Calculated properties

[HSE12s] rhombohedral YRuCo2Ga4 in R-3m, No. 166, (10-10)-oriented surface, 3.5 Å slab: density of states within about 0.2 eV of the Fermi level = 0.440 states/eV per atom, spin polarisation near the Fermi level = 3.88 %, largest spin moment on one atom = 2.036 μB
[MS-PBEl] cubic YbGa in Pm-3m, No. 221: density of states within about 0.2 eV of the Fermi level = 0.437 states/eV per atom, mean Fermi velocity = 8.342 10⁵ m/s
[DFT-HSE06] cubic TiTaNbIr in F-43m, No. 216, (110)-oriented surface, 13.4 Å slab: density of states within about 0.2 eV of the Fermi level = 0.668 states/eV per atom
[DFT-PBEsol] tetragonal Fe2CoPd3 in P4/mmm, No. 123, (110)-oriented surface, 5.6 Å slab: density of states within about 0.2 eV of the Fermi level = 1.210 states/eV per atom, largest spin moment on one atom = 3.228 μB
[DFT-PBEsol] Y4ScSb5, thin (100)-oriented layer, ≈14-Å-thick layer, film plane {310} in the underlying cubic frame, outermost Y exchanged for Lu: density of states within about 0.2 eV of the Fermi level = 0.186 states/eV per atom
[DFT-HSE06] Ti4IrCu, thin (110)-oriented layer, ca. 8 Å thick, outermost copper exchanged for gold: density of states within about 0.2 eV of the Fermi level = 0.472 states/eV per atom, spin polarisation near the Fermi level = -5.80 %, largest spin moment on one atom = 1.006 μB
[optB88-vdW] Nb2CoAl3, (10-10) film, about 13 Å thick (on the ordered crystal's own axes): density of states within about 0.2 eV of the Fermi level = 0.631 states/eV per atom
[rMS-RPBEl] Zr4GeC2S in P-6m2: density of states within about 0.2 eV of the Fermi level = 0.353 states/eV per atom
[DFT-PBEsol] Pt5Pd4 in Immm, (010) surface, 8.3 Å film: density of states within about 0.2 eV of the Fermi level = 2.146 states/eV per atom
[MS-B86bl] orthorhombic HfWTi2O8 in Cmmm, No. 65, (100)-oriented surface, 9.9 Å slab (remark: doubtful: the cells may differ in a second way, such as a distortion that only some of them made, so their differences needn't come from the stated change): density of states within about 0.2 eV of the Fermi level = 0.365 states/eV per atom
[DFT-PBEsol] ThCr2Si2-type GdIr2Si2, (100)-oriented surface, 8.1 Å slab (remark: not the ground state): density of states within about 0.2 eV of the Fermi level = 0.650 states/eV per atom, spin polarisation near the Fermi level = -5.27 %, largest spin moment on one atom = 6.970 μB
[DFT-PBEsol] HfGe, thin (001)-oriented layer, ca. 10 Å thick, outermost germanium exchanged for nickel: density of states within about 0.2 eV of the Fermi level = 0.769 states/eV per atom
[DFT-PBEsol] orthorhombic Re3Ru in Imm2, No. 44, (100)-oriented surface, 8.2 Å slab: density of states within about 0.2 eV of the Fermi level = 0.770 states/eV per atom
[DFT-PBEsol] Cu3SbTe4 in I-42m: density of states within about 0.2 eV of the Fermi level = 0.378 states/eV per atom, shear modulus (Hill average) = 18.50 GPa, Young's modulus (Hill average) = 50.13 GPa, elastic constant C11 = 75.21 GPa, elastic constant C12 = 50.00 GPa, elastic constant C13 = 48.72 GPa
[DFT-HSE06] hexagonal Hf4AuSnN2 in P-6m2, No. 187, (11-20)-oriented surface, 8.1 Å slab: density of states within about 0.2 eV of the Fermi level = 0.364 states/eV per atom
[DFT-HSE06] hexagonal Sc3RuCo2Sn3 in P-62m, No. 189, (10-10)-oriented surface, 6.4 Å slab: density of states within about 0.2 eV of the Fermi level = 0.323 states/eV per atom, spin polarisation near the Fermi level = 3.83 %, largest spin moment on one atom = 1.615 μB